PET-MAD-S 1.6+D3(BJ) (machine-learned potential) run on In₂TeS₄ [C2/m] finished: bulk modulus = 22 GPa
MACE-MPA-0 (machine-learned potential) run on Sr₂Y₂CuAgSe₆ [Amm2] finished: lowest optical phonon at the zone centre (negative if imaginary) = 43.49 cm⁻¹
LDA run on YAgF₄ [P4/mmm] finished: formation energy = -3.23 eV per atom
r2SCAN run on Lu₂Pt₂Al [Immm], keeping the Lu₂Ni₂Al lattice (remark: without LO-TO splitting) finished: highest zone-center phonon = 433 cm⁻¹
LDA run on Zr4CuZn [P4/mmm], on the lattice of Ti4CuZn finished: calculated band gap = 0.00 eV
MS0 run on BeZnCd₄Se₆ [Cm] finished: calculated band gap = 1.52 eV
AM05+SOC run on ordered Ge₀.₇Si₀.₃ [Imm2] (remark: doubtful: it includes the strain energy of another functional's geometry) finished: formation energy = 0.02 eV per atom
r²SCAN+rVV10 run on Co4AlIn2Ge [Pmmm], +3% biaxial strain in the (001) plane finished: density of states within about 0.2 eV of the Fermi level = 0.453 states/eV per atom, spin polarisation near the Fermi level = -6.76 %, largest spin moment on one atom = 0.978 μB, energy relative to the unstrained cell = 19.66 meV/atom, mean in-plane stress, positive in tension = 7.309 GPa
PBEsol run on purple plague (AuAl₂) (remark: without LO-TO splitting) finished: highest zone-center phonon = 264 cm⁻¹
PBEsol run on Zr3Ru2NbN6 [P3m1] finished: bulk modulus = 297 GPa
PBEsol run on HfAg₅ [P6̄2m] finished: density of states within about 0.2 eV of the Fermi level = 0.601 states/eV per atom, shear modulus (Hill average) = 43.36 GPa, Young's modulus (Hill average) = 116.9 GPa, elastic constant C11 = 210.4 GPa, elastic constant C12 = 110.2 GPa, elastic constant C13 = 76.35 GPa
TASK run on MgHg₂SSe₂ [P3m1] finished: density of states within about 0.2 eV of the Fermi level = 0.286 states/eV per atom
r2SCAN run on Ba2B2S5 [P1] finished: mean electronic relative permittivity = 3.776, long-wavelength refractive index (mean over directions) = 1.943
PBEsol run on Sr₂AuBi [Fm3̄m] finished: lowest optical phonon at the zone centre (negative if imaginary) = 36.27 cm⁻¹
PBEsol run on ZnV₄GaC₂ [P6̄m2] finished: formation energy = -0.52 eV per atom
HSE06 run on Mg₂InHf₃Ir₆ [Immm] finished: volume = 16.2 Å³ per atom